Formula & Space group & Method & Result & lab value \\
\hline
Ti$_{3}$Cu$_{2}$Ag & Pmmn & MACE-MPA-0 (machine-learned potential) & Voigt–Reuss–Hill shear modulus 47.95 GPa; Hill-averaged Young's modulus 127.5 GPa; ν (Hill average) 0.330; polycrystalline longitudinal sound velocity 5.264 km/s; speed of sound (shear waves, polycrystal) 2.651 km/s; Debye temperature Θ$_{D}$ from the average sound velocity 356.1 K & - \\
Al2AsP & R3m & PET-OMat-S (machine-learned potential) & Voigt–Reuss–Hill shear modulus 42.81 GPa; Hill-averaged Young's modulus 107.6 GPa; elastic modulus C$_{11}$ 138.5 GPa; elastic modulus C$_{12}$ 45.23 GPa; elastic modulus C$_{13}$ 37.12 GPa; elastic modulus C$_{33}$ 147.7 GPa & - \\
Pr & Fm-3m & MACE-MPA-0 (machine-learned potential) & Voigt–Reuss–Hill shear modulus 19.41 GPa; Hill-averaged Young's modulus 48.14 GPa; elastic modulus C$_{11}$ 47.62 GPa; elastic modulus C$_{12}$ 22.46 GPa; elastic modulus C$_{44}$ 25.97 GPa & Pr (P63/mmc): shear modulus = 15 GPa (isotropic aggregate, extrapolated to 0 K, averaged literature data); Pr (α-La type, P63/mmc): Young's modulus = 37.3 GPa (298 K) \\
ordered AlP$_{0.5}$Sb$_{0.5}$ & P$\bar{4}$m2 & MACE-MPA-0 (machine-learned potential) & Voigt–Reuss–Hill shear modulus 34.45 GPa; Hill-averaged Young's modulus 89.13 GPa; elastic modulus C$_{11}$ 122.0 GPa; elastic modulus C$_{12}$ 38.56 GPa; elastic modulus C$_{13}$ 56.19 GPa; elastic modulus C$_{33}$ 102.2 GPa & - \\
HfVO$_{4}$ & Pmn2$_{1}$ & MACE-MPA-0 (machine-learned potential) & Voigt–Reuss–Hill shear modulus 93.66 GPa; Hill-averaged Young's modulus 241.8 GPa; ν (Hill average) 0.291; polycrystalline longitudinal sound velocity 6.727 km/s; speed of sound (shear waves, polycrystal) 3.654 km/s; Debye temperature Θ$_{D}$ from the average sound velocity 536.5 K & - \\
ordered In$_{0.75}$Al$_{0.25}$N & Pm & PET-OMat-S (machine-learned potential) & Voigt–Reuss–Hill shear modulus 65.67 GPa; Hill-averaged Young's modulus 169.2 GPa; ν (Hill average) 0.288; empirical Vickers hardness estimate 9.917 GPa; polycrystalline longitudinal sound velocity 6.018 km/s; speed of sound (shear waves, polycrystal) 3.283 km/s & - \\
PdAgCuIn & P3m1 & PET-OMAD-S (machine-learned potential) & Voigt–Reuss–Hill shear modulus 30.92 GPa; Hill-averaged Young's modulus 85.14 GPa; elastic modulus C$_{11}$ 135.3 GPa; elastic modulus C$_{12}$ 93.81 GPa; elastic modulus C$_{13}$ 100.5 GPa; elastic modulus C$_{33}$ 196.0 GPa & - \\
ordered MgS$_{0.25}$Se$_{0.5}$Te$_{0.25}$ & Pm & PET-OMat-S (machine-learned potential) & Voigt–Reuss–Hill shear modulus 15.44 GPa; Hill-averaged Young's modulus 41.41 GPa; ν (Hill average) 0.341; polycrystalline longitudinal sound velocity 4.527 km/s; speed of sound (shear waves, polycrystal) 2.224 km/s; Debye temperature Θ$_{D}$ from the average sound velocity 246.1 K & - \\